* Pb2ZrTiO6 (R3m), Au substitutional on Zr (AuZr), μ_i = μ_i(pure element) for every species: r²SCAN with HSE06 band edges (remark: not checked against measurements) defect formation energy E^f for a mid-gap Fermi level 9.94 eV, most stable charge state with the Fermi level at midgap -3 e